First-principles data

MACE-MPA-0 (machine-learned potential) gives SiGe (P3m1) (+3% biaxial strain in the (0001) plane, other dimensions held) an E_strain of 21.90 meV per atom and a mean in-plane stress σ∥ (positive = tensile) of 4.963 GPa.
DFT-LDA predicts that ScZnAlO4 (R3m) (+0.75% biaxial strain in the (0001) plane) (remark: doubtful) has a direction-averaged hole mass mh (harmonic mean) of 1.671 mₑ.